| compound | case | theory | remark | isotropic ⁵⁷Fe hyperfine coupling constant A_iso [MHz] | axial component T of the ⁵⁷Fe hyperfine tensor (A∥ = a_iso + 2T) [MHz] |
|---|---|---|---|---|---|
| hexagonal GaN | Fe_Ga–Li_Ga center, charge +1, spin 3, about Cs symmetry, nucleus: Fe with 4 N at 1.84 to 1.95 Å, part of the defect and with the most spin | DD-PBE0 on HSE06 geometries | transition-metal guests' couplings missed their lab check; may be spin-contaminated; the orbital term is left out, and may be large | -9.48 | -1.33 |